Simulation summary

r2SCAN gives an In atom (bonded to 5 O; to 6 O without the defect; 3.97 Å from the defect) (the higher in coupling of 2 such) at an O vacancy (charge +2; the missing O was bonded to 2 In and 2 Ga; nearest metals Ga at 2.2 Å, In at 2.3 Å, In at 2.5 Å, Ga at 2.8 Å and Zn at 3.3 Å) in amorphous mixed oxide of indium, gallium and zinc in the atomic proportions 4:1:1 (remark: such values missed their lab check, which had only other elements; a learned potential made the glass; includes a lasting rearrangement of the glass) a nuclear quadrupole interaction constant C_Q(¹¹⁵In) of 208 MHz and an electric field gradient asymmetry parameter of 0.59.
HSE06 on r2SCAN geometries gives an In atom (with a share of the trapped electrons; neighbours O at 2.08, 2.12 and 2.15 Å; nearest metal In at 2.96 Å; 5.43 Å from the defect) at interstitial H (charge -1; as a hydroxyl; nearest metals Ga at 2.5 Å, In at 2.6 Å, Zn at 2.8 Å, In at 3.0 Å and In at 3.1 Å) in low-density a-InGaZnO4 model with ρ = 5.24 g·cm⁻³ (remark: such values missed their lab check, which had only other elements; a learned potential made the glass; metals trap two of the electrons, and in HSE06 such forms are almost never as stable as charge +1) a nuclear quadrupole interaction constant C_Q(¹¹⁵In) of -273 MHz and an electric field gradient asymmetry parameter of 0.30.
r2SCAN gives an In atom (bonded to 5 O at 2.04 to 2.22 Å) in amorphous InGaO_x (In/Ga = 3/1) (melt-quench model no. 1, without defects) (remark: such values missed their lab check, which had only other elements; a learned potential made the glass) a nuclear quadrupole interaction constant C_Q(¹¹⁵In) of -203 MHz and an electric field gradient asymmetry parameter of 0.60.
HSE06 on r2SCAN geometries predicts that an In atom (with a share of the trapped electrons; neighbours O at 2.08, 2.16, 2.30 and 2.34 Å; nearest metal Ga at 3.25 Å; 1.74 Å from the defect) at an O vacancy (charge 0; the missing O was bonded to 4 In; nearest metals In at 1.7 Å, In at 2.3 Å, In at 2.6 Å, In at 2.7 Å and Ga at 3.4 Å) in amorphous In-Ga-Zn oxide (In:Ga:Zn = 10:1:1) (remark: such values missed their lab check, which had only other elements; a learned potential made the glass; it may ionize in a larger cell; the sign means little, as η is near 1) has a nuclear quadrupole interaction constant C_Q(¹¹⁵In) of 198 MHz and an electric field gradient asymmetry parameter of 0.97.
r2SCAN gives an In atom (bonded to 6 O; 3.35 Å from the defect) at interstitial H (charge +1; as a hydroxyl; nearest metals In at 2.6 Å, Zn at 2.6 Å, In at 2.6 Å, In at 2.6 Å and In at 2.7 Å) in amorphous mixed oxide of indium, gallium and zinc in the atomic proportions 5:1:3 (remark: such values missed their lab check, which had only other elements; a learned potential made the glass) a nuclear quadrupole interaction constant C_Q(¹¹⁵In) of 256 MHz and an electric field gradient asymmetry parameter of 0.55.
LAK on r2SCAN geometries predicts that an In atom (bonded to 5 O; 2.69 Å from the defect) at interstitial H (charge +1; as a hydroxyl; nearest metals In at 2.6 Å, In at 2.7 Å, In at 2.8 Å, In at 2.9 Å and In at 3.1 Å) in In2O3 in the amorphous state (remark: such values missed their lab check, which had only other elements; a learned potential made the glass; the sign means little, as η is near 1) has a nuclear quadrupole interaction constant C_Q(¹¹⁵In) of 177 MHz.
r2SCAN gives an In atom (bonded to 5 O at 2.05 to 2.34 Å) in amorphous In-Zn oxide (In:Zn = 1:1) (defect-free, quenched sample 1) (remark: such values missed their lab check, which had only other elements; a learned potential made the glass) a nuclear quadrupole interaction constant C_Q(¹¹⁵In) of -284 MHz and an electric field gradient asymmetry parameter of 0.33.
LAK on r2SCAN geometries predicts that an In atom (bonded to 5 O at 1.99 to 2.51 Å) in amorphous mixed oxide of indium, gallium and zinc in the atomic proportions 3:1:1 (melt-quench model no. 3, without defects) (remark: such values missed their lab check, which had only other elements; a learned potential made the glass) has a nuclear quadrupole interaction constant C_Q(¹¹⁵In) of -392 MHz.